Relaxed structures from a DFT study of the etch step *AlBr2 + HBr(g) → *AlBr2-Br + H (on 1 O) (HBr splitting its H-Br bond; once the site has reacted with 2 HBr) on bare α-Al2O3(0001)

They can include metastable forms, forms that only their symmetry keeps from distorting, and reference structures, such as a clean host or a free molecule. Many lattices were held, and may come from another functional. Learned potentials proposed many of the starting structures, and made any amorphous part.

A slab (56 Al, 3 Br, 3 H and 84 O atoms), relaxed in r2SCAN+rVV10 with the first 35 atoms held:
146
Lattice="12.5758 0 0 -6.2879 10.891 0 0 0 22.5" pbc="T T F"
Al 0.001 0 6
Al 8.085 1.556 6
Al 3.594 3.112 6
Al -0.897 4.668 6
Al 7.187 6.224 6
Al 2.696 7.78 6
Al -1.796 9.335 6
O 11.002 0.59 6.137
O 1.299 1.069 6.137
O 3.871 1.453 6.137
O 6.511 2.146 6.137
O 9.383 2.625 6.137
O -0.621 3.009 6.137
O 2.019 3.702 6.137
O 4.892 4.181 6.137
O 7.464 4.565 6.137
O -2.472 5.258 6.137
O 0.401 5.737 6.137
O 2.972 6.121 6.137
O 5.612 6.814 6.137
O -4.091 7.293 6.137
O -1.519 7.677 6.137
O 1.121 8.369 6.137
O 3.994 8.848 6.137
O 6.565 9.233 6.137
O -3.37 9.925 6.137
O -0.498 10.404 6.137
O 2.074 10.789 6.137
Al 5.391 1.038 7.002
Al 0.899 2.594 7.002
Al 8.984 4.149 7.002
Al 4.492 5.705 7.002
Al 0.001 7.261 7.002
Al -4.491 8.817 7.002
Al 3.594 10.373 7.002
Al 2.701 0.525 7.277
Al 10.776 2.079 7.282
Al 6.287 3.63 7.285
Al 1.797 5.187 7.282
Al -2.691 6.737 7.284
Al 5.383 8.295 7.278
Al 0.901 9.852 7.282
O 4.265 0.044 8.294
O 6.789 0.557 8.285
O 9.599 0.931 8.284
O -0.221 1.632 8.28
O 2.295 2.107 8.278
O 5.103 2.477 8.269
O 7.871 3.18 8.287
O 10.377 3.677 8.283
O 0.607 4.038 8.273
O 3.38 4.727 8.267
O 5.892 5.223 8.276
O 8.686 5.62 8.307
O -1.117 6.287 8.278
O 1.396 6.783 8.273
O 4.212 7.161 8.265
O 6.977 7.844 8.287
O -3.091 8.351 8.277
O -0.279 8.712 8.272
O 2.493 9.403 8.272
O 5.018 9.89 8.296
O -4.791 10.264 8.275
Al -0.004 0.037 9.157
Al 8.088 1.557 9.185
Al 3.598 3.115 9.163
Al -0.898 4.667 9.163
Al 7.156 6.215 9.206
Al 2.701 7.781 9.162
Al -1.763 9.312 9.185
Al -4.491 8.819 9.473
Al 5.397 1.034 9.581
Al 0.892 2.597 9.611
Al 8.973 4.157 9.601
Al 4.498 5.695 9.601
Al 0.008 7.254 9.615
Al 3.587 10.361 9.593
O 1.104 0.928 10.447
O 3.873 1.659 10.442
O 2.187 3.598 10.445
O 2.974 6.344 10.406
O -1.518 7.892 10.45
O 1.311 8.27 10.445
O 8.365 0.102 10.481
O 11.191 0.465 10.462
O 6.678 2.033 10.48
O 9.2 2.533 10.488
O -0.608 3.23 10.501
O 4.692 4.059 10.452
O 7.458 4.791 10.499
O -2.3 5.158 10.481
O 0.22 5.593 10.451
O 5.794 6.693 10.455
O 3.82 8.751 10.477
O -3.294 9.783 10.54
O -0.715 10.301 10.485
O 8.302 7.3 10.552
O 6.681 9.394 10.605
Al 1.849 5.219 11.34
Al 2.716 0.575 11.389
Al 10.793 2.088 11.503
Al 6.233 3.631 11.501
Al -2.645 6.73 11.54
Al 5.342 8.232 11.542
Al 0.887 9.821 11.488
Al 12.514 0.025 11.739
Al -0.914 4.68 11.73
Al 2.664 7.753 11.742
Al 8.071 1.551 11.759
Al 3.544 3.123 11.757
Al 7.109 6.169 11.838
Al -1.776 9.295 11.804
Al -4.506 8.688 12.016
O 2.397 1.976 12.547
O 1.512 6.619 12.522
O 6.946 0.435 12.619
O 9.602 1.131 12.618
O -0.367 1.534 12.601
O 5.062 2.672 12.618
O 7.66 3.076 12.629
O -2.014 3.569 12.631
O 3.145 4.651 12.563
O 8.694 5.781 12.618
O -1.23 6.194 12.62
O 4.166 7.306 12.595
O 6.763 7.732 12.61
O -2.945 8.219 12.591
O -0.263 8.877 12.627
O 2.283 9.276 12.629
O 5.148 9.786 12.621
O -4.767 10.395 12.63
O -2.233 10.858 12.601
O 0.617 4.183 12.73
O 5.955 5.095 12.655
Al 5.368 1.02 12.787
Al 8.974 4.128 12.807
Al 3.568 10.357 12.805
Al 4.4 5.69 13.136
Al 0.031 7.264 13.157
Al 0.911 2.465 13.286
H 0.815 4.779 13.474
H -4.523 10.605 13.541
H 2.321 6.34 15.358
Br 3.846 5.851 15.535
Br 0.517 6.894 15.479
Br 1.019 2.493 15.557

A slab (56 Al, 3 Br, 3 H and 84 O atoms), relaxed in r2SCAN+rVV10 with the first 35 atoms held:
146
Lattice="12.5758 0 0 -6.2879 10.891 0 0 0 22.5" pbc="T T F"
Al 0.001 0 6
Al 8.085 1.556 6
Al 3.594 3.112 6
Al -0.897 4.668 6
Al 7.187 6.224 6
Al 2.696 7.78 6
Al -1.796 9.335 6
O 11.002 0.59 6.137
O 1.299 1.069 6.137
O 3.871 1.453 6.137
O 6.511 2.146 6.137
O 9.383 2.625 6.137
O -0.621 3.009 6.137
O 2.019 3.702 6.137
O 4.892 4.181 6.137
O 7.464 4.565 6.137
O -2.472 5.258 6.137
O 0.401 5.737 6.137
O 2.972 6.121 6.137
O 5.612 6.814 6.137
O -4.091 7.293 6.137
O -1.519 7.677 6.137
O 1.121 8.369 6.137
O 3.994 8.848 6.137
O 6.565 9.233 6.137
O -3.37 9.925 6.137
O -0.498 10.404 6.137
O 2.074 10.789 6.137
Al 5.391 1.038 7.002
Al 0.899 2.594 7.002
Al 8.984 4.149 7.002
Al 4.492 5.705 7.002
Al 0.001 7.261 7.002
Al -4.491 8.817 7.002
Al 3.594 10.373 7.002
Al 2.701 0.525 7.277
Al 10.775 2.079 7.281
Al 6.291 3.629 7.284
Al 1.795 5.188 7.283
Al -2.692 6.735 7.282
Al 5.383 8.295 7.279
Al 0.902 9.853 7.284
O 4.266 0.048 8.296
O 6.79 0.56 8.288
O 9.602 0.922 8.279
O -0.217 1.63 8.276
O 2.298 2.11 8.283
O 5.103 2.483 8.278
O 7.869 3.176 8.282
O 10.379 3.672 8.268
O 0.612 4.038 8.27
O 3.378 4.73 8.278
O 5.882 5.225 8.273
O 8.683 5.621 8.292
O -1.109 6.292 8.267
O 1.404 6.783 8.281
O 4.206 7.158 8.277
O 6.971 7.843 8.288
O -3.093 8.354 8.275
O -0.274 8.715 8.272
O 2.494 9.399 8.278
O 5.018 9.885 8.299
O -4.792 10.264 8.275
Al -0.902 4.668 9.145
Al -0.006 0.04 9.155
Al 8.098 1.555 9.188
Al 3.596 3.116 9.172
Al 7.155 6.207 9.194
Al 2.698 7.785 9.18
Al -1.761 9.315 9.182
Al -4.491 8.82 9.47
Al 5.404 1.038 9.584
Al 0.894 2.599 9.611
Al 8.974 4.149 9.617
Al 4.49 5.696 9.584
Al 0.006 7.253 9.615
Al 3.586 10.36 9.597
O 1.108 0.929 10.447
O 3.876 1.666 10.449
O -2.284 5.163 10.421
O 0.226 5.594 10.443
O -1.519 7.899 10.437
O 8.369 0.096 10.487
O 11.194 0.46 10.46
O 6.685 2.037 10.488
O 9.203 2.509 10.458
O -0.605 3.226 10.482
O 2.19 3.6 10.463
O 4.692 4.08 10.486
O 7.446 4.795 10.461
O 2.98 6.332 10.462
O 5.772 6.686 10.473
O 8.295 7.296 10.534
O 1.311 8.263 10.461
O 3.817 8.745 10.494
O -3.295 9.785 10.538
O -0.712 10.306 10.487
O 6.683 9.392 10.608
Al 2.716 0.573 11.391
Al 1.807 5.213 11.372
Al 10.783 2.101 11.499
Al 6.293 3.618 11.502
Al -2.653 6.713 11.505
Al 5.35 8.246 11.54
Al 0.889 9.836 11.496
Al 12.515 0.032 11.736
Al -0.947 4.665 11.693
Al 8.095 1.581 11.774
Al 3.55 3.106 11.764
Al 7.168 6.161 11.809
Al 2.632 7.76 11.777
Al -1.775 9.294 11.799
Al -4.504 8.688 12.02
O 6.959 0.452 12.623
O 9.617 1.131 12.624
O -0.367 1.538 12.594
O 2.398 1.974 12.556
O 5.08 2.678 12.621
O 7.722 3.113 12.634
O -2.033 3.57 12.581
O 3.132 4.631 12.618
O 8.724 5.753 12.555
O -1.25 6.181 12.557
O 1.484 6.627 12.583
O 4.157 7.332 12.646
O 6.769 7.716 12.597
O -2.943 8.21 12.577
O -0.264 8.88 12.626
O 2.281 9.288 12.646
O 5.155 9.785 12.623
O -4.765 10.395 12.631
O -2.228 10.861 12.599
O 0.608 4.192 12.712
O 6.023 5.082 12.652
Al 5.377 1.022 12.789
Al 4.451 5.677 12.815
Al 3.575 10.361 12.804
Al 9.017 4.159 13.118
Al -0.04 7.255 13.168
Al 0.904 2.474 13.279
H 0.763 4.781 13.472
H -4.52 10.61 13.54
H -1.847 5.552 15.323
Br 9.506 4.572 15.522
Br -0.289 6.737 15.482
Br 0.986 2.535 15.551

A slab (56 Al, 3 Br, 3 H and 84 O atoms), relaxed in r2SCAN+rVV10 with the first 35 atoms held:
146
Lattice="12.5758 0 0 -6.2879 10.891 0 0 0 22.5" pbc="T T F"
Al 0.001 0 6
Al 8.085 1.556 6
Al 3.594 3.112 6
Al -0.897 4.668 6
Al 7.187 6.224 6
Al 2.696 7.78 6
Al -1.796 9.335 6
O 11.002 0.59 6.137
O 1.299 1.069 6.137
O 3.871 1.453 6.137
O 6.511 2.146 6.137
O 9.383 2.625 6.137
O -0.621 3.009 6.137
O 2.019 3.702 6.137
O 4.892 4.181 6.137
O 7.464 4.565 6.137
O -2.472 5.258 6.137
O 0.401 5.737 6.137
O 2.972 6.121 6.137
O 5.612 6.814 6.137
O -4.091 7.293 6.137
O -1.519 7.677 6.137
O 1.121 8.369 6.137
O 3.994 8.848 6.137
O 6.565 9.233 6.137
O -3.37 9.925 6.137
O -0.498 10.404 6.137
O 2.074 10.789 6.137
Al 5.391 1.038 7.002
Al 0.899 2.594 7.002
Al 8.984 4.149 7.002
Al 4.492 5.705 7.002
Al 0.001 7.261 7.002
Al -4.491 8.817 7.002
Al 3.594 10.373 7.002
Al 2.701 0.525 7.278
Al 10.775 2.079 7.281
Al 6.29 3.629 7.285
Al 1.795 5.189 7.282
Al -2.691 6.736 7.283
Al 5.383 8.295 7.279
Al 0.901 9.852 7.283
O 4.262 0.049 8.298
O 6.788 0.56 8.285
O 9.601 0.925 8.277
O -0.217 1.63 8.277
O 2.297 2.11 8.286
O 5.099 2.482 8.28
O 7.869 3.178 8.282
O 10.38 3.675 8.272
O 0.613 4.037 8.27
O 3.379 4.728 8.278
O 5.884 5.223 8.275
O 8.684 5.621 8.296
O -1.112 6.292 8.266
O 1.404 6.782 8.277
O 4.209 7.157 8.273
O 6.973 7.841 8.291
O -3.094 8.354 8.277
O -0.277 8.716 8.271
O 2.496 9.401 8.274
O 5.019 9.885 8.295
O -4.792 10.264 8.276
Al -0.899 4.671 9.148
Al -0.005 0.037 9.152
Al 8.095 1.556 9.183
Al 3.594 3.117 9.176
Al 7.156 6.206 9.2
Al 2.698 7.783 9.175
Al -1.761 9.313 9.185
Al -4.489 8.816 9.472
Al 5.397 1.037 9.585
Al 0.894 2.6 9.609
Al 8.978 4.155 9.617
Al 4.494 5.696 9.583
Al 0.005 7.257 9.62
Al 3.584 10.358 9.593
O -2.287 5.167 10.44
O 0.224 5.594 10.432
O 2.987 6.331 10.448
O -1.523 7.9 10.439
O 1.317 8.269 10.444
O 8.367 0.099 10.481
O 11.193 0.46 10.453
O 1.109 0.931 10.454
O 3.866 1.666 10.462
O 6.68 2.036 10.482
O 9.203 2.512 10.457
O -0.603 3.229 10.482
O 2.187 3.597 10.472
O 4.69 4.078 10.487
O 7.453 4.797 10.471
O 5.776 6.684 10.473
O 8.299 7.292 10.55
O 3.821 8.745 10.487
O -3.304 9.782 10.548
O -0.719 10.31 10.484
O 6.679 9.391 10.604
Al 2.711 0.57 11.406
Al 1.811 5.226 11.362
Al 10.782 2.101 11.48
Al 6.284 3.615 11.497
Al -2.637 6.716 11.542
Al 5.352 8.243 11.537
Al 0.885 9.828 11.493
Al 12.511 0.024 11.729
Al -0.938 4.689 11.698
Al 8.091 1.569 11.763
Al 3.543 3.106 11.775
Al 7.175 6.158 11.822
Al 2.635 7.763 11.768
Al -1.771 9.289 11.806
Al -4.5 8.687 12.013
O 1.488 6.63 12.539
O 6.96 0.448 12.618
O 9.616 1.136 12.619
O -0.377 1.531 12.581
O 2.386 1.979 12.602
O 5.076 2.673 12.624
O 7.709 3.1 12.618
O -2.012 3.568 12.582
O 3.134 4.632 12.621
O 8.726 5.742 12.602
O -1.224 6.197 12.583
O 4.161 7.335 12.639
O 6.772 7.718 12.599
O -2.944 8.213 12.589
O -0.257 8.877 12.607
O 2.284 9.291 12.634
O 5.153 9.786 12.622
O -4.771 10.393 12.631
O -2.232 10.862 12.604
O 0.616 4.214 12.7
O 6.021 5.08 12.655
Al 5.379 1.017 12.787
Al 4.449 5.681 12.817
Al 3.573 10.364 12.804
Al 9.017 4.123 13.081
Al 0.865 2.5 13.247
Al -0.001 7.273 13.232
H 0.766 4.815 13.455
H -4.529 10.59 13.544
H -1.651 3.509 15.34
Br 0.54 2.69 15.53
Br 0.117 6.972 15.508
Br 9.543 3.994 15.553

A slab (56 Al, 3 Br, 3 H and 84 O atoms), relaxed in r2SCAN+rVV10 with the first 35 atoms held:
146
Lattice="12.5758 0 0 -6.2879 10.891 0 0 0 22.5" pbc="T T F"
Al 0.001 0 6
Al 8.085 1.556 6
Al 3.594 3.112 6
Al -0.897 4.668 6
Al 7.187 6.224 6
Al 2.696 7.78 6
Al -1.796 9.335 6
O 11.002 0.59 6.137
O 1.299 1.069 6.137
O 3.871 1.453 6.137
O 6.511 2.146 6.137
O 9.383 2.625 6.137
O -0.621 3.009 6.137
O 2.019 3.702 6.137
O 4.892 4.181 6.137
O 7.464 4.565 6.137
O -2.472 5.258 6.137
O 0.401 5.737 6.137
O 2.972 6.121 6.137
O 5.612 6.814 6.137
O -4.091 7.293 6.137
O -1.519 7.677 6.137
O 1.121 8.369 6.137
O 3.994 8.848 6.137
O 6.565 9.233 6.137
O -3.37 9.925 6.137
O -0.498 10.404 6.137
O 2.074 10.789 6.137
Al 5.391 1.038 7.002
Al 0.899 2.594 7.002
Al 8.984 4.149 7.002
Al 4.492 5.705 7.002
Al 0.001 7.261 7.002
Al -4.491 8.817 7.002
Al 3.594 10.373 7.002
Al 2.699 0.527 7.277
Al 10.774 2.074 7.283
Al 6.289 3.628 7.283
Al 1.799 5.187 7.281
Al -2.693 6.736 7.281
Al 5.383 8.298 7.281
Al 0.906 9.855 7.283
O 4.261 0.048 8.293
O 6.779 0.56 8.275
O 9.599 0.93 8.273
O -0.214 1.637 8.272
O 2.297 2.112 8.281
O 5.096 2.482 8.275
O 7.87 3.179 8.281
O 10.379 3.68 8.276
O 0.612 4.047 8.279
O 3.378 4.729 8.274
O 5.889 5.22 8.275
O 8.689 5.621 8.3
O -1.111 6.289 8.278
O 1.402 6.783 8.282
O 4.211 7.149 8.267
O 6.978 7.84 8.288
O -3.087 8.351 8.287
O -0.278 8.711 8.275
O 2.487 9.395 8.275
O 5.02 9.885 8.291
O -4.789 10.263 8.277
Al -0.009 0.04 9.16
Al 8.089 1.551 9.181
Al 3.592 3.117 9.17
Al -0.9 4.663 9.158
Al 7.155 6.208 9.197
Al 2.712 7.782 9.176
Al -1.761 9.324 9.176
Al -4.497 8.823 9.479
Al 5.396 1.04 9.584
Al 0.888 2.593 9.615
Al 8.978 4.146 9.598
Al 4.496 5.699 9.587
Al 0.014 7.257 9.581
Al 3.589 10.36 9.632
O 8.34 0.114 10.434
O 11.211 0.474 10.429
O 1.104 0.934 10.446
O 2.982 6.33 10.449
O 3.818 8.713 10.449
O 3.866 1.657 10.463
O 6.675 2.037 10.47
O 9.205 2.531 10.473
O -0.612 3.235 10.49
O 2.19 3.597 10.459
O 4.69 4.072 10.474
O 7.466 4.791 10.479
O -2.294 5.162 10.468
O 0.222 5.621 10.474
O 5.785 6.682 10.471
O 8.304 7.29 10.547
O -1.499 7.884 10.465
O 1.288 8.25 10.482
O -3.288 9.795 10.55
O -0.725 10.308 10.485
O 6.685 9.387 10.601
Al 2.672 0.587 11.402
Al 1.839 5.207 11.36
Al 10.781 2.049 11.52
Al 6.271 3.603 11.474
Al -2.67 6.723 11.521
Al 0.942 9.866 11.496
Al 5.336 8.282 11.564
Al -0.933 4.646 11.712
Al 12.463 0.014 11.758
Al 8.125 1.526 11.764
Al 3.543 3.1 11.768
Al 7.141 6.176 11.811
Al 2.691 7.814 11.773
Al -1.786 9.322 11.766
Al -4.519 8.703 12.04
O 6.958 0.451 12.61
O 9.633 1.075 12.57
O -0.352 1.544 12.601
O 2.397 1.977 12.578
O 5.071 2.686 12.618
O 7.677 3.06 12.614
O -2.014 3.559 12.632
O 3.145 4.631 12.611
O 6.024 5.069 12.642
O 8.708 5.766 12.608
O -1.252 6.167 12.627
O 1.549 6.63 12.597
O 4.175 7.319 12.642
O 6.765 7.721 12.605
O -2.937 8.227 12.568
O -0.277 8.946 12.633
O 2.324 9.337 12.581
O 5.088 9.793 12.583
O -4.79 10.403 12.63
O -2.217 10.87 12.634
O 0.63 4.201 12.668
Al 5.402 1.047 12.81
Al 8.978 4.113 12.849
Al 0.003 7.296 12.771
Al 4.46 5.672 12.853
Al 0.903 2.482 13.309
Al 3.573 10.368 13.283
H 0.788 4.748 13.457
H -4.645 10.542 13.593
H -2.686 10.541 14.124
Br 0.927 2.92 15.531
Br -3.294 10.412 15.479
Br 3.526 10.374 15.56

A slab (56 Al, 2 Br, 2 H and 84 O atoms), relaxed in r2SCAN+rVV10 with the first 35 atoms held:
144
Lattice="12.5758 0 0 -6.2879 10.891 0 0 0 22.5" pbc="T T F"
Al 0.001 0 6
Al 8.085 1.556 6
Al 3.594 3.112 6
Al -0.897 4.668 6
Al 7.187 6.224 6
Al 2.696 7.78 6
Al -1.796 9.335 6
O 11.002 0.59 6.137
O 1.299 1.069 6.137
O 3.871 1.453 6.137
O 6.511 2.146 6.137
O 9.383 2.625 6.137
O -0.621 3.009 6.137
O 2.019 3.702 6.137
O 4.892 4.181 6.137
O 7.464 4.565 6.137
O -2.472 5.258 6.137
O 0.401 5.737 6.137
O 2.972 6.121 6.137
O 5.612 6.814 6.137
O -4.091 7.293 6.137
O -1.519 7.677 6.137
O 1.121 8.369 6.137
O 3.994 8.848 6.137
O 6.565 9.233 6.137
O -3.37 9.925 6.137
O -0.498 10.404 6.137
O 2.074 10.789 6.137
Al 5.391 1.038 7.002
Al 0.899 2.594 7.002
Al 8.984 4.149 7.002
Al 4.492 5.705 7.002
Al 0.001 7.261 7.002
Al -4.491 8.817 7.002
Al 3.594 10.373 7.002
Al 2.7 0.526 7.277
Al 10.773 2.075 7.283
Al 6.289 3.627 7.283
Al 1.798 5.186 7.281
Al -2.693 6.736 7.282
Al 5.383 8.298 7.281
Al 0.905 9.856 7.283
O 4.26 0.048 8.292
O 6.779 0.56 8.273
O 9.599 0.93 8.274
O -0.215 1.639 8.272
O 2.295 2.113 8.279
O 5.098 2.484 8.271
O 7.871 3.18 8.28
O 10.379 3.68 8.277
O 0.611 4.048 8.28
O 3.379 4.73 8.273
O 5.89 5.221 8.276
O 8.689 5.621 8.301
O -1.111 6.288 8.28
O 1.401 6.783 8.284
O 4.212 7.149 8.267
O 6.978 7.84 8.29
O -3.086 8.349 8.287
O -0.279 8.708 8.276
O 2.486 9.394 8.277
O 5.02 9.884 8.292
O -4.791 10.262 8.276
Al -0.009 0.044 9.157
Al 8.088 1.552 9.181
Al 3.594 3.116 9.166
Al -0.901 4.661 9.16
Al 7.156 6.208 9.199
Al 2.712 7.782 9.177
Al -1.76 9.323 9.185
Al -4.495 8.822 9.476
Al 5.396 1.039 9.584
Al 0.89 2.592 9.616
Al 8.976 4.146 9.598
Al 4.498 5.7 9.585
Al 0.011 7.257 9.579
Al 3.586 10.36 9.632
O 8.338 0.114 10.435
O 11.21 0.473 10.427
O 1.106 0.931 10.445
O 3.864 1.668 10.444
O 2.984 6.332 10.449
O 6.677 2.04 10.465
O 9.203 2.531 10.473
O -0.61 3.235 10.494
O 2.188 3.603 10.455
O 4.69 4.076 10.475
O 7.465 4.79 10.48
O -2.294 5.159 10.47
O 0.222 5.621 10.482
O 5.784 6.684 10.474
O 8.302 7.288 10.546
O -1.495 7.88 10.476
O 1.284 8.247 10.488
O 3.816 8.715 10.451
O -3.29 9.787 10.541
O -0.723 10.304 10.476
O 6.691 9.386 10.613
Al 2.693 0.586 11.397
Al 1.844 5.21 11.354
Al 10.773 2.047 11.517
Al 6.268 3.599 11.477
Al -2.671 6.724 11.522
Al 0.931 9.872 11.498
Al 5.336 8.282 11.567
Al -0.935 4.643 11.718
Al 12.464 0.015 11.754
Al 8.113 1.524 11.766
Al 3.545 3.101 11.761
Al 7.141 6.176 11.812
Al 2.689 7.818 11.776
Al -1.799 9.342 11.791
Al -4.519 8.703 12.032
O 6.94 0.457 12.609
O 9.625 1.076 12.568
O -0.361 1.543 12.594
O 2.389 1.984 12.557
O 5.068 2.68 12.616
O 7.673 3.06 12.615
O -2.018 3.556 12.634
O 3.141 4.631 12.61
O 6.023 5.068 12.644
O 8.706 5.765 12.609
O -1.255 6.164 12.63
O 1.548 6.627 12.596
O 4.173 7.321 12.646
O 6.766 7.721 12.608
O -2.944 8.224 12.573
O -0.281 8.953 12.64
O 2.319 9.341 12.582
O 5.088 9.795 12.582
O -4.784 10.403 12.636
O -2.243 10.886 12.604
O 0.622 4.197 12.703
Al -0.002 7.301 12.725
Al 5.371 1.032 12.824
Al 8.974 4.111 12.844
Al 4.458 5.673 12.844
Al 0.901 2.472 13.295
Al 3.571 10.371 13.279
H 0.805 4.777 13.46
H -4.576 10.603 13.558
Br 1.004 2.634 15.552
Br 3.547 10.386 15.56

A slab (56 Al, 2 Br, 2 H and 84 O atoms), relaxed in r2SCAN+rVV10 with the first 35 atoms held:
144
Lattice="12.5758 0 0 -6.2879 10.891 0 0 0 22.5" pbc="T T F"
Al 0.001 0 6
Al 8.085 1.556 6
Al 3.594 3.112 6
Al -0.897 4.668 6
Al 7.187 6.224 6
Al 2.696 7.78 6
Al -1.796 9.335 6
O 11.002 0.59 6.137
O 1.299 1.069 6.137
O 3.871 1.453 6.137
O 6.511 2.146 6.137
O 9.383 2.625 6.137
O -0.621 3.009 6.137
O 2.019 3.702 6.137
O 4.892 4.181 6.137
O 7.464 4.565 6.137
O -2.472 5.258 6.137
O 0.401 5.737 6.137
O 2.972 6.121 6.137
O 5.612 6.814 6.137
O -4.091 7.293 6.137
O -1.519 7.677 6.137
O 1.121 8.369 6.137
O 3.994 8.848 6.137
O 6.565 9.233 6.137
O -3.37 9.925 6.137
O -0.498 10.404 6.137
O 2.074 10.789 6.137
Al 5.391 1.038 7.002
Al 0.899 2.594 7.002
Al 8.984 4.149 7.002
Al 4.492 5.705 7.002
Al 0.001 7.261 7.002
Al -4.491 8.817 7.002
Al 3.594 10.373 7.002
Al 2.701 0.525 7.277
Al 10.776 2.079 7.282
Al 6.289 3.628 7.283
Al 1.795 5.188 7.283
Al -2.69 6.737 7.283
Al 5.383 8.296 7.279
Al 0.901 9.851 7.283
O 4.263 0.046 8.293
O 6.788 0.559 8.281
O 9.601 0.929 8.282
O -0.22 1.633 8.278
O 2.295 2.11 8.281
O 5.102 2.482 8.273
O 7.872 3.179 8.283
O 10.379 3.676 8.278
O 0.61 4.037 8.273
O 3.38 4.729 8.273
O 5.889 5.223 8.276
O 8.686 5.62 8.299
O -1.114 6.287 8.274
O 1.403 6.78 8.278
O 4.209 7.158 8.272
O 6.972 7.842 8.29
O -3.095 8.352 8.276
O -0.277 8.713 8.269
O 2.496 9.402 8.274
O 5.018 9.888 8.297
O -4.793 10.264 8.275
Al -0.005 0.039 9.156
Al 8.091 1.555 9.181
Al 3.594 3.115 9.168
Al -0.897 4.668 9.162
Al 7.158 6.211 9.198
Al 2.699 7.784 9.175
Al -1.761 9.312 9.183
Al -4.491 8.819 9.473
Al 5.397 1.032 9.582
Al 0.893 2.6 9.616
Al 8.981 4.153 9.598
Al 4.492 5.697 9.582
Al 0.008 7.254 9.622
Al 3.586 10.36 9.598
O 1.106 0.929 10.446
O 3.87 1.665 10.442
O 0.223 5.589 10.443
O 2.987 6.333 10.446
O -1.523 7.896 10.435
O 1.318 8.269 10.443
O 8.364 0.102 10.477
O 11.193 0.464 10.459
O 6.682 2.035 10.471
O 9.204 2.527 10.48
O -0.606 3.23 10.499
O 2.188 3.605 10.462
O 4.691 4.075 10.474
O 7.462 4.79 10.482
O -2.297 5.154 10.466
O 5.779 6.685 10.469
O 8.296 7.29 10.546
O 3.822 8.745 10.485
O -3.302 9.783 10.542
O -0.717 10.303 10.476
O 6.678 9.394 10.605
Al 2.716 0.572 11.392
Al 1.816 5.224 11.372
Al 10.796 2.09 11.501
Al 6.261 3.61 11.481
Al -2.627 6.731 11.536
Al 5.347 8.253 11.538
Al 0.881 9.82 11.493
Al 12.516 0.032 11.738
Al -0.917 4.683 11.729
Al 8.081 1.544 11.755
Al 3.539 3.104 11.762
Al 7.153 6.178 11.812
Al 2.635 7.762 11.769
Al -1.767 9.292 11.805
Al -4.502 8.697 12.023
O 1.489 6.628 12.536
O 6.947 0.441 12.615
O 9.609 1.132 12.618
O -0.366 1.54 12.594
O 2.393 1.973 12.55
O 5.071 2.67 12.611
O 7.676 3.074 12.62
O -2.011 3.567 12.627
O 3.14 4.63 12.613
O 6.016 5.081 12.641
O 8.71 5.777 12.609
O -1.225 6.201 12.584
O 4.161 7.334 12.638
O 6.765 7.728 12.598
O -2.944 8.218 12.583
O -0.256 8.869 12.603
O 2.286 9.294 12.631
O 5.151 9.791 12.623
O -4.769 10.399 12.635
O -2.23 10.86 12.595
O 0.615 4.19 12.746
Al 5.371 1.018 12.813
Al 8.984 4.129 12.833
Al 4.447 5.681 12.843
Al 3.574 10.364 12.833
Al 0.003 7.269 13.244
Al 0.908 2.465 13.301
H 0.761 4.786 13.506
H -4.536 10.614 13.548
Br 0.15 6.976 15.506
Br 1.014 2.417 15.562
